DFT results

Ga7P5As2 (R3m) by r2SCAN meta-GGA (remark: doubtful) → conduction-band effective mass 0.21 m_e
ScInN2 (Pmm2) by TASK → conduction-band effective mass 0.40 m_e
Sc2InAl2N5 (R-3m) by r2SCAN meta-GGA → conduction-band effective mass 0.46 m_e
Cs2MgCdAsP (I212121) by r2SCAN meta-GGA → conduction-band effective mass 0.25 m_e
Li2Pb2S3 (C2/m) by r2SCAN meta-GGA → conduction-band effective mass 0.29 m_e
Al3PAs2 (P3m1) by AM05 → conduction-band effective mass 0.39 m_e
Cs4Cd2Se3S (Cm) by GGA-PBEsol → conduction-band effective mass 0.26 m_e
Tl2SnPbSe3 (Cm) by HSE06 hybrid DFT → conduction-band effective mass 0.18 m_e
Sr2LaNbO6 (C2/m) by GGA-PBEsol (remark: doubtful) → conduction-band effective mass 0.88 m_e
InS3 (P1) by rSCAN → conduction-band effective mass 0.42 m_e
CsCdAs (P4/nmm) by LAK → conduction-band effective mass 0.25 m_e
NaHSe (Amm2) by rev-vdW-DF2 → conduction-band effective mass 0.27 m_e
ordered GaP0.8Sb0.2 (Cm) by r2SCAN meta-GGA → conduction-band effective mass 0.26 m_e
CdB2GeO6 (R-3) by GGA-PBEsol → conduction-band effective mass 0.48 m_e
La2Bi2O4SeS (Pm) by GGA-PBEsol → conduction-band effective mass 0.88 m_e
YScGe2O7 (C2) by DFT-LDA → conduction-band effective mass 0.46 m_e
LiLuPtSn (F-43m) by HISS+SOC (remark: doubtful) → conduction-band effective mass 0.93 m_e
HgZn7Se8 (P3m1) by TASK → conduction-band effective mass 0.19 m_e
Be2CdZn2S5 (R3m) by HSE06 hybrid DFT → conduction-band effective mass 0.26 m_e
FrRbK2OBr2 (I4mm) by DFT-LDA → conduction-band effective mass 0.32 m_e
LiAgS (Cmme) by rSCAN → conduction-band effective mass 0.48 m_e
Mg2LaNbO6 (I4/m) by r2SCAN meta-GGA → conduction-band effective mass 0.36 m_e
CaAl2As2 (R-3m) by r2SCAN-L → conduction-band effective mass 0.36 m_e
BaAgBiTe3 (P21/m) by r2SCAN meta-GGA → conduction-band effective mass 0.25 m_e
Fr3Cs3H2Cl4 (C2/m) by GGA-PBEsol → conduction-band effective mass 0.46 m_e
K2HfWO6 (Fm-3m) by MS-B86bl (remark: doubtful) → conduction-band effective mass 0.48 m_e
NaKSe (P4/nmm) by DFT-LDA → conduction-band effective mass 0.23 m_e
CsLiTa2O6 (Pmm2) by GGA-PBEsol → conduction-band effective mass 0.46 m_e
Na2CdSnTe4 (I-4) by r2SCAN+rVV10 → conduction-band effective mass 0.27 m_e
Pb4GeS4Se (R3m) by r2SCAN meta-GGA → conduction-band effective mass 0.20 m_e
PbCd5Se6 (R3) by optPBE-vdW → conduction-band effective mass 0.19 m_e
H2AsPZrO6 (P3m1) by mBJ (remark: doubtful) → conduction-band effective mass 1.65 m_e